Computed values

According to PBE+D3(BJ), TeSe (space group P3₂21) (+1.6% biaxial strain in the (0001) plane, other dimensions held) has a frequency of the lowest Γ-point optical mode (negative values denote imaginary frequencies) of 40.42 cm⁻¹.
According to PBE, MgZn2SSe2 (space group P-3m1) has a frequency of the lowest Γ-point optical mode (negative values denote imaginary frequencies) of -107.5 cm⁻¹.